Calculated properties

crystal & space group & case & method & remark & slope of the formation energy with tensile biaxial strain in the (001) plane (charge 0) [meV/%] & slope of the formation energy with tensile strain under uniaxial stress along [100] (charge 0, minimum over orientations) [meV/%] & slope of the formation energy with tensile strain under uniaxial stress along [100] (charge 0, maximum over orientations) [meV/%] \\
\hline
quartz (silicon dioxide) & P3_221 & Fe_Si, most stable geometry for each charge state & HSEsol & the supercell may bias an open shell's anisotropy; not checked against measurements & -13 & -11 & 6 \\
alpha-aluminum oxide & - & Ni_Al, most stable geometry for each charge state & DD-r2SCAN & the supercell may bias an open shell's anisotropy; not checked against measurements & -34 & -43 & 12 \\